First-principles data

formula	space group	case	method	remark	result
Al/Al(100) at −2% strain, 270 K and 0.05 ML/s	-	-	PBE	-	activation energy for step descent 0.563 eV
LiNbTe2(0001)	P6_3/mmc, #194	alternative termination	r2SCAN+rVV10	may be polar	γ_surf 0.9 J m-2
BaAgP7	P21/m	-	r2SCAN+rVV10	-	net spin moment 0.0 μB per atom
C14 YMg2	-	-	r²SCAN	-	net spin moment 0.0 μB per atom
AlGaP2 on Si at +1.25% strain, cation first	-	-	PBEsol	-	unsigned barrier strain 0.879 %
Pb2CuI5	P3m1, #156	-	r2SCAN+rVV10	-	net spin moment 0.0 μB per atom
Ru: the Ru(0001) surface with 1 C and 3 O added, structure ea6789	-	-	PBEsol	-	energy difference ΔE with respect to the starting configuration -0.52 eV
Sn center in Al28Ga20N48	-	-	r2SCAN (Freysoldt)	-	depth of E(+/−) -0.0231 eV; vertical (optical) ionisation energy 1.24 eV
Na2MgCl4	Pbam	-	r2SCAN+rVV10	-	atomic volume 22 Å^3/atom
TlNdTe4	P4/nbm, #125	face: (0 0 1)	a learned potential, on slabs that it relaxed and DFT didn't	-	⟨γ⟩_Wulff (MLIP-relaxed slabs, not DFT-relaxed) 0.43 J m-2; percentage area of the dominant form in the equilibrium habit, from slabs optimised with a machine-learned interatomic potential and not DFT 39 %; equilibrium morphology flatness from MLFF-optimised slabs without DFT re-optimisation 1.75; Wulff shape elongation (MLIP-relaxed slabs, no DFT relaxation) 1; Wulff shape sphericity (MLIP-relaxed slabs, no DFT relaxation) 0.89; area fraction of {001} facets in the Wulff shape (MLIP-relaxed slabs, no DFT relaxation) 39 %
LaNiAl2(0 1 0)	Cmcm, #63	-	PET-MAD (on structures that it relaxed, not DFT)	-	dissociative adsorption barrier of gas-phase NH3 (MLIP, on MLIP-relaxed structures) 0.00 eV; ΔE‡(NH3* dissociation, MLIP//MLIP) 0.52 eV
Hf2PdPt5	P-62m, #189	-	r²SCAN	-	ρ 18.62 g cm⁻³; formation energy ΔEcp relative to the most competing phases 26 meV atom⁻¹; cohesion energy 6.74 eV atom⁻¹; N(EF) 0.16 per eV per atom